Computed values

BN (Fmm2) | rSCAN (remark: doubtful: it includes the strain energy of another functional's geometry) | relative energy E$_{rel}$ (reference: P63/mmc structure): -0.37 meV per atom